Simulation summary

orthorhombic NiTmB4(100) surface (Pbam), B-terminated, with TmNiB2, B, B and TmNiB beneath by r2SCAN → direction-averaged surface stress (tensile positive) 1.6 N/m